r2SCAN+rVV10 run on AlMn3 [P6_3/mmc, no. 194], on the lattice of Mn3Ga finished: net magnetic moment μ = 2.56 μ_B/atom
PBE+U run on KMnNa2O3 [Pnma, no. 62] finished: net magnetic moment μ = 0.57 μ_B/atom
r2SCAN run on Fe3Co2Zn3 [R3m], at 3 GPa finished: net magnetic moment μ = 1.29 μ_B/atom
PBEsol run on C15 Fe2Zr [Fd-3m, no. 227] finished: net magnetic moment μ = 0.97 μ_B/atom; vs expt.: saturation moment per atom = 1.04 μB (cubic Laves, polycrystal, 4.2 K, saturation magnetization)